crystal	space group	case	theory	remark	result	measured
Nb3C2	R-3m, No. 166	-	r²SCAN	-	magnetization M 0.00 μB/atom	-
Ti2GaSi3	Amm2, No. 38	-	r²SCAN	-	volume 14.6 Å^3/atom	-
Ta7Mo5(041) surface	Cmmm, No. 65	-	r²SCAN	-	surface energy σ 3.02 J/m²	-
Sr3Sn2O7	Cmcm	(100) surface	r²SCAN	-	surface energy σ 0.83 J/m²	-
AgMgGaSe3	Cc	-	r²SCAN	-	magnetization M 0.00 μB/atom	-
Sr3CdO4	Cmmm, No. 65	-	r²SCAN	-	G 49 GPa; E 127 GPa	-
Tl4MgI6	Im-3m, No. 229	-	r2SCAN+rVV10	-	volume 43.0 Å^3/atom	-
Li2Ta4O11	R-3c	gap: own, wavelength: 589, thickness: 500	r²SCAN	-	computed absorption onset relative to the band gap 0.22 eV; computed E_P at the smallest direct gap 0.18 eV; n at 589 nm 2.15; birefringence (λ = 589 nm) 0.077	-
zinc-blende AlP	F-43m, No. 216	-	derived from AMSET without the carriers' screening of phonons (r2SCAN's bands fitted to HSE06's, with spin-orbit coupling), and from the phonons' Boltzmann equation (r2SCAN+rVV10)	-	ZT_max (n-type, T = 600 K, κ_ph scaled from 300 K) 0.0262	-
Ba3Sc4O9	R-3	start: r²SCAN, carriers: holes	G₀W₀@r2SCAN, with spin-orbit coupling where it matters, at 300 K	-	G0W0 hole density-of-states effective mass 1.92 m_e	-
Ti3Nb2Mo	P2_1/m, No. 11	-	r²SCAN	-	RMS Fermi velocity v_F,rms 2.83 10⁵ m/s; plasma frequency for light polarized along a 4.13 eV; intraband plasma frequency for b-axis polarisation 3.21 eV; unscreened plasma frequency along c 3.15 eV	-
10H-ZnS	P6_3mc, No. 186	-	HSE06	-	lattice thermal conductivity along the a axis at room temperature from the Boltzmann transport equation with HSE06 29.93 W m⁻¹ K⁻¹; κ_L along b at room temperature (BTE, HSE06) 29.93 W m⁻¹ K⁻¹; component of the lattice thermal conductivity tensor along c at room temperature (DFT-HSE06, BTE) 22.40 W m⁻¹ K⁻¹; mean free path above which phonons carry half of the heat at room temperature (Boltzmann transport, HSE06) 329.3 nm; mean lattice contribution to the thermal conductivity at room temperature with all elements monoisotopic (Boltzmann equation, HSE06) 29.79 W m⁻¹ K⁻¹; relative contribution of four-phonon processes to the scattering of heat-carrying modes at room temperature, from the Boltzmann transport equation with HSE06 15.7 %	ZnS (cubic, F-43m): thermal conductivity = 0.27 W/(cm K) (300 K); ZnS (wurtzite, P63mc): thermal conductivity = 27 W/(m K) (in the basal plane)
rock-salt CdS	Fm-3m	-	Boltzmann transport with scattering in proportion to the density of states (r2SCAN's bands fitted to HSE06's, with spin-orbit coupling)	-	Seebeck coefficient at 600 K and a hole concentration of 10²¹ cm⁻³ with a scattering rate proportional to the density of states 201 uV/K	-
C11b FeAl2	-	-	r²SCAN	only rough, in a semimetal	principal plasma energy ratio ħω_p,mid/ħω_p,max 0.95	-
TiGeO4	Cmmm, No. 65	temperature: 300, mass of: Ti, mass: 72.6	Boltzmann equation in r2SCAN, with Ti's mass set to 72.6	-	orientation-averaged phonon thermal conductivity at room temperature from the Boltzmann transport equation using r²SCAN and a modified mass for one element 18.99 W m⁻¹ K⁻¹; largest eigenvalue of κ_lat (r2SCAN, phonon BTE, T = 300 K, one element's mass altered) 27.74 W m⁻¹ K⁻¹; lattice thermal conductivity along the least conductive direction at room temperature (BTE, r2SCAN, one element's atomic mass modified) 13.85 W m⁻¹ K⁻¹; lattice thermal conductivity anisotropy κ_max/κ_min at room temperature with one element's mass changed (BTE, r2SCAN) 2.00; mean phonon thermal conductivity of the isotopically pure crystal at room temperature from the Boltzmann transport equation in r2SCAN, with the mass of one element altered 19.31 W m⁻¹ K⁻¹; mean fractional linewidth ⟨Γ/ω⟩ at room temperature from the phonon BTE (r2SCAN, one element assigned a different mass) 2.25 %	-
HfF4	P4_2/m, No. 84	-	r2SCAN0, of the electrons alone, at long wavelengths	-	birefringence Δn 0.001; index of refraction (n) 1.557	HfF4 (C2/c): size of the birefringence = 0.04 (at 589 nm)